CaZrP2 (R3m); SOGGA (remark: doubtful: it includes the strain energy of another functional's geometry); ΔH_f -1.17 eV atom⁻¹
Ni6Pt2CoFe3V4 (C2); DFT (r2SCAN); ΔH_f -0.22 eV atom⁻¹
Cu3WMo3YO12 (R-3); hybrid DFT (HSE06); ΔH_f -1.65 eV atom⁻¹
La2Au4Ag3 (Fmmm); MACE-MPA-0 (machine-learned potential); ΔH_f -0.51 eV atom⁻¹
monoclinic cobalt monogermanide; DFT (PBEsol); ΔH_f -0.30 eV atom⁻¹
GaPbIO6 (P312); MACE-MPA-0 (machine-learned potential); ΔH_f -1.17 eV atom⁻¹
Ga2AlAsP2 (C2); DFT (PBEsol); ΔH_f -0.05 eV atom⁻¹
Ba2CaIn2Sb4 (C2/m); DFT (PBEsol); ΔH_f -0.75 eV atom⁻¹